According to r2SCAN, RaZn2Si2 in I4/mmm has a calculated density of 6.40 g/cm3, an energy above the convex hull of competing phases of 23 meV/atom, an energy of cohesion of 2.99 eV per atom and a DOS at the Fermi level of 0.18 per eV per atom.